LAK on r²SCAN geometries run on gallium zinc oxide (amorphous, 1 Ga per 2 Zn), Zn atom (bonded to 4 O; 2.49 Å from the defect) at interstitial H (charge -1; as a hydroxyl; nearest metals Zn at 2.5 Å, Zn at 2.7 Å, Zn at 2.8 Å, Ga at 2.9 Å and Ga at 3.0 Å) (remark: such values missed their lab check; a learned potential made the glass; it may ionize in a larger cell; metals trap two of the electrons, and in HSE06 such forms are almost never as stable as charge +1) finished: ⁶⁷Zn NQCC (C_Q) = 13.3 MHz
r²SCAN+rVV10 run on CF4 on hydroxylated α-quartz SiO2(0001) with 9.7 geminal (Q2) silanols per nm², molecularly adsorbed at 0.70 per nm² (remark: this method missed its lab check) finished: ΔE_ads (negative means binding) = -0.24 eV
r²SCAN ΔSCF run on amorphous Ta2O5 layer between (001)-oriented TiN electrodes with an additional 5.2 oxygen atoms per square nanometre, N atom (bonded to 5 Ti at 2.06 to 2.17 Å and 1 Ta at 2.81 Å; in the electrode's outer plane) in a stack (remark: atoms' shifts narrowly missed their lab check; one small model of the interface) finished: N 1s core-level binding energy referenced to EF and calibrated against one experimental peak = 396.50 eV, shift in N 1s binding energy from its average over the electrode's interior nitrogen atoms = -0.76 eV
scalar-relativistic r²SCAN run on isolated neutral Fe–Ag atom pair, spin treatment: unrestricted, state: lowest found finished: net number of unpaired spins at a separation of 0.8 Å = 3, net number of unpaired spins at a separation of 0.9 Å = 3, net number of unpaired spins at a separation of 1 Å = 3, net number of unpaired spins at a separation of 1.1 Å = 3, net number of unpaired spins at a separation of 1.2 Å = 3, net number of unpaired spins at a separation of 1.3 Å = 3
CCSD(T)//ωB97X-D3(BJ) run on the gas-phase dissociative electron attachment e⁻ + SbH2I → SbH2⁻ + I (remark: not checked against measurements) finished: thermodynamic energy threshold E_thr at 0 K = 0.70 eV
r²SCAN+rVV10 run on shorted ferroelectric capacitor with P4mm KNbO3(001) meeting the terminal Ni plane of NiAl(001) at both interfaces, 17 cation layers, NbO2-terminated, CsCl-type NiAl strained to match the film, abrupt interfaces, single domain (remark: not checked against measurements; sensitive to the k-mesh; carriers spilled into the film in r2SCAN+rVV10, so barriers and fields reflect a pinned band edge, not the interface) finished: electric displacement field at the center of the film = 30.0 μC/cm2
r²SCAN+rVV10 run on silicon (100) surface, 2×1 dimer reconstruction, with one hydrogen atom on each dimer atom, reaction Si-H* + Ru(cymene)(chd) → Si-Ru(cymene)(chd·H)* (Ru(cymene)(chd) = (1,3-cyclohexadiene)(p-cymene)ruthenium), surface cell area 1.18 nm² (remark: not checked against measurements; the path runs on past a lower product) finished: energy of the adsorbed products relative to the separated reactants = -0.65 eV
HSE06 ΔSCF run on Hf0.5Zr0.5O2/SiO2 on Si(001), Hf atom (bonded to 6 O at 1.99 to 2.23 Å; at the SiO2/Hf0.5Zr0.5O2 interface nearest the channel's lower face) in a stack (remark: atoms' shifts narrowly missed their lab check; one small model of the interface; a final state kept from drawing electrons into an empty level; the frozen core made Hf's shifts 21% too large in test molecules) finished: Hf 4f chemical shift from the average binding energy in the bulk-like region of the amorphous Hf0.5Zr0.5O2 = 0.01 eV
r²SCAN run on low-density amorphous InGaZnO4 (5.24 g/cm³), In atom (bonded to 4 O and 1 H; to 5 O without the defect; 1.86 Å from the defect) at an O vacancy holding one H (charge +1; as H on metal; the missing O was bonded to 1 In and 2 Zn; nearest metals Zn at 1.8 Å, In at 2.2 Å, Zn at 2.9 Å, Ga at 3.1 Å and Ga at 3.2 Å) (remark: such values missed their lab check, which had only other elements; a learned potential made the glass) finished: ¹¹⁵In nuclear quadrupole coupling constant (C_Q) = 329 MHz, η (EFG) = 0.36
HISS run on Si dangling bond (Si_2O≡Si•) near the interface of the HfO2/SiO2 stack with Si(001) (model 2), 0.5 Å into the Si from interface 4, the lower (001) face of Si against SiO2, total charge 0, reaction: Si• + H2 → Si-H + H (remark: one path at one site in one model; the released atom ends up bonded, not free; the same calculation in HSE06 missed its lab check) finished: ETS − EIS = 1.06 eV, reverse barrier = 1.40 eV, energy difference between final and initial states, E_f − Ei = -0.34 eV
harmonic transition-state theory on RPBE//rev-vdW-DF2 run on Mo(NH)Cl*-to-Mo(HCl)N* conversion on Mo/N-terminated beta-Mo2N(001) (remark: a lower path, on which other bonds change too, may exist; a much lower path may exist) finished: log10 of the rate constant of the forward reaction in s⁻¹ at 200 °C = -17.3, log10 of the rate constant of the forward reaction in s⁻¹ at 300 °C = -11.8, log10 of the rate constant of the forward reaction in s⁻¹ at 400 °C = -7.9, log10 kr (s⁻¹) for the reverse reaction at 300 °C = 6.8
LAK run on LuZn2 (Imma), r2SCAN structure, axes a < b < c finished: Fermi velocity averaged over the Fermi surface = 6.63 ×10⁵ m/s